dried amorphous SiO2, with strained, exposed Si and 1.4 free OH per nm², Cl atom (in AlCl2; bonded to Al) of reacted AlCl3 (split into AlCl2 (on O) and Cl (on Si)), coverage 0.69 per nm² / PBEsol ΔSCF on r2SCAN+rVV10 geometries (remark: not checked against measurements; one small patch, and a learned potential made the glass; the surface is metastable, as it has a lower form; other products may be lower) / ΔEB(Cl 2p3/2) relative to Al-bonded Cl in AlCl3 gas: -1.80 eV
pristine molybdenum (110) substrate, Cl atom (in ClMoO2; bonded to Mo) of reacted MoO2Cl2 (split into ClMo (on Mo), 2 × O (on Mo) and Cl (on Mo)), surface coverage 0.89 nm⁻² / RPBE ΔSCF on r2SCAN+rVV10 geometries (remark: not checked against measurements; other products may be lower; a charge-transfer final state, so the main line may lie higher) / Cl 2p3/2 XPS chemical shift referenced to Cl bonded to Mo in the free MoO2Cl2 molecule after addition of the adsorbate-free surface's work function: -4.13 eV
pristine ruthenium (0001) substrate, Cl atom (bonded to Si) of intact adsorbed SiCl4, surface coverage 0.99 nm⁻² / PBEsol ΔSCF on r2SCAN+rVV10 geometries (remark: not checked against measurements; at best metastable, as a reacted form is lower; a charge-transfer final state, so the main line may lie higher) / Cl 2p3/2 XPS chemical shift referenced to Cl bonded to Si in the free SiCl4 molecule after addition of the adsorbate-free surface's work function: -0.97 eV
bare, unpassivated (-111) surface of the monoclinic polymorph of HfO2, Cl atom (bonded to Hf of the surface) of the adsorbed product of the step HfCl3* → HfCl2* + Cl* (earlier: HfCl4 dissociates at its bond to Cl), surface coverage 0.76 nm⁻² / PBEsol ΔSCF on r2SCAN+rVV10 geometries (remark: not checked against measurements; the product may have lower forms) / ΔEB(Cl 2p3/2) relative to Hf-bonded Cl in HfCl4 gas: -3.31 eV
bare amorphous Al2O3 substrate, Cl atom (bonded to Al of the surface; one of 2 alike) of reacted SiCl4 (split into Cl2Si (on O) and 2 × Cl (on Al)), surface coverage 0.90 nm⁻² / PBEsol ΔSCF on r2SCAN+rVV10 geometries (remark: not checked against measurements; one small patch, and a learned potential made the glass; other products may be lower) / ΔEB(Cl 2p3/2) relative to Si-bonded Cl in SiCl4 gas: -2.23 eV